DFT results

According to an optimally tuned hybrid (PBE-based), BaMgO2 (#152) has a tuned SR EXX fraction of 27.9 % and a WF spread Ω for the orbital used to tune the hybrid of 1.56 Å².